[rev-vdW-DF2] atomic H adsorbed on Mo(321) precovered with 12.6 NH per nm², 1.11 nm² cell: nearest-neighbour H_ads–Mo_surf distance = 1.85 Å